Na2BiSbS4 (P2/m, #10) was studied in DFT-r2SCAN, where its m_e* (DOS) equals 0.44 m_0, its effective conduction band density of states (300 K) equals 7.4e+18 cm^-3, its energy separation to the next conduction band equals 0.97 eV, its effective mass of holes equals 1.3 m_0, its hole DOS mass m_dh equals 5.0 m_0 and its valence-band effective DOS at 300 K equals 2.8e+20 cm^-3. potassium vanadium bromide (K2VBr5) (C2, #5) was studied in r2SCAN+U+rVV10, where its m_e* (DOS) equals 14 m_0, its effective conduction band density of states (300 K) equals 1.4e+21 cm^-3, its energy separation to the next conduction band of the same spin equals 0.00 eV, its effective mass of holes equals 17 m_0, its hole DOS mass m_dh equals 11 m_0 and its valence-band effective DOS at 300 K equals 8.7e+20 cm^-3. Within r2SCAN+rVV10, Cs2TaAt6 (I4/mmm, #139) is found to have a m_e* (DOS) of 3.2 m_0, an effective conduction band density of states (300 K) of 1.5e+20 cm^-3, an energy separation to the next conduction band of the same spin of 0.00 eV, an effective mass of holes of 1.6 m_0, a hole DOS mass m_dh of 2.4 m_0 and a valence-band effective DOS at 300 K of 9.3e+19 cm^-3. Within r2SCAN+rVV10, C20H28N4NiO14 (P-1, #2) is found to have a m_e* (DOS) of 7.2 m_0, an effective conduction band density of states (300 K) of 4.8e+20 cm^-3, an energy separation to the next conduction band of the same spin of 0.37 eV, an energy separation to the opposite-spin conduction band minimum of 0.03 eV, an effective mass of holes of 4.0 m_0 and a hole DOS mass m_dh of 7.7 m_0. rubidium iridium fluoride (Rb3IrF6) (C2/m, #12) was studied in DFT-r2SCAN, where its m_e* (DOS) equals 7.9 m_0, its effective conduction band density of states (300 K) equals 5.5e+20 cm^-3, its energy separation to the next conduction band equals 0.01 eV, its hole DOS mass m_dh equals 37 m_0, its valence-band effective DOS at 300 K equals 5.7e+21 cm^-3 and its VB1–VB2 splitting equals 0.00 eV. strontium cobalt oxide (SrCoO3) (Pna2_1, #33) was studied in r2SCAN+U, where its m_e* (DOS) equals 12 m_0, its effective conduction band density of states (300 K) equals 1.1e+21 cm^-3, its energy separation to the next conduction band of the same spin equals 0.00 eV, its effective mass of holes equals 7.0 m_0, its hole DOS mass m_dh equals 7.4 m_0 and its valence-band effective DOS at 300 K equals 5.1e+20 cm^-3. potassium cobalt platinum oxide (K2Co2PtO6) (C2/m, #12) was studied in r2SCAN+U, where its m_e* (DOS) equals 4.9 m_0, its effective conduction band density of states (300 K) equals 2.7e+20 cm^-3, its energy separation to the next conduction band equals 0.05 eV, its effective mass of holes equals 3.7 m_0, its hole DOS mass m_dh equals 11 m_0 and its valence-band effective DOS at 300 K equals 9.1e+20 cm^-3. Within r2SCAN+rVV10, RbK2MnS4 (I-42m) is found to have a m_e* (DOS) of 4.7 m_0, an effective conduction band density of states (300 K) of 2.6e+20 cm^-3, an energy separation to the next conduction band of the same spin of 0.00 eV, an effective mass of holes of 9.1 m_0, a hole DOS mass m_dh of 14 m_0 and a valence-band effective DOS at 300 K of 1.3e+21 cm^-3.